Computed values

| Compound | Case | Theory | Remark | q(E_F = E_VBM), Si0.25Ge0.75 [e] | Stable charge state at the CBM of Si0.25Ge0.75 [e] |
|---|---|---|---|---|---|
| Ge dangling bond backed by two Ge atoms and one Si atom near the interface of SiO2 on Si0.25Ge0.75(001) at its own lattice constant | located in Si0.25Ge0.75, interface 2 at a distance of 0.5 Å | HSE06 | one site in one model; shallow levels aren't counted | 0.00 | -1 |